Computed values

We ran r²SCAN+rVV10 on rubidium germanium bromide in Pna21, no. 33 and found that its energy offset between the first and second valence bands is 0.57 eV.

We ran r²SCAN+rVV10 on C11H7N5 in Cc, no. 9 and found that its energy offset between the first and second valence bands is 0.25 eV.

We ran r2SCAN on calcium metasilicate-walstromite and found that its energy offset between the first and second valence bands is 0.10 eV.

When AuCs4H2Cl in P2/m, no. 10 is calculated with r²SCAN+rVV10, the energy offset between the first and second valence bands is 0.16 eV.

When MoWTeSe3 in P3m1, no. 156 is calculated with r²SCAN+rVV10, the energy offset between the first and second valence bands is 1.10 eV.

When CdGeP2O8 in C2/m, no. 12 is calculated with r2SCAN, the energy offset between the first and second valence bands is 0.67 eV.

We ran r2SCAN on KTaP2O8 in P-3, no. 147 and found that its energy offset between the first and second valence bands is 0.00 eV.

When Bi2Ba3Na3As in P-62m, no. 189 is calculated with r²SCAN+rVV10, the energy offset between the first and second valence bands is 0.35 eV.

When AcLa2Tl3S6 in C2/m, no. 12 is calculated with r²SCAN+rVV10, the energy offset between the first and second valence bands is 0.93 eV.

When C12H20F2GeN2O2 in C2/c is calculated with r²SCAN+rVV10, the energy offset between the first and second valence bands is 0.00 eV.

When C10H10N2O8S2Zn in P-1, no. 2 is calculated with r²SCAN+rVV10, the energy offset between the first and second valence bands is 0.00 eV.

When Mg3SeS2 in Immm, no. 71 is calculated with r2SCAN, the energy offset between the first and second valence bands is 0.07 eV.

We ran r²SCAN+rVV10 on CaCs4Cl6 in R-3c, no. 167 and found that its energy offset between the first and second valence bands is 0.00 eV.

We ran r2SCAN on zinc antimonate in P-31m, no. 162 and found that its energy offset between the first and second valence bands is 0.18 eV.

We ran r²SCAN+rVV10 on C17H16O3 in P21 and found that its energy offset between the first and second valence bands is 0.00 eV.

We ran r²SCAN+rVV10 on InCSO3F3 in P-1, no. 2 and found that its energy offset between the first and second valence bands is 0.00 eV.